Simulation summary

When butanethiol adsorbed on α-cristobalite SiO2(101) with 4.9 NH2 per nm² (1.63 nm² cell) is calculated with rev-vdW-DF2//r2SCAN+rVV10 (remark: not checked against measurements; the slab has a lower form; the surface is metastable, as it has a lower form), the non-dissociative adsorption energy (negative if bound) is -0.59 eV.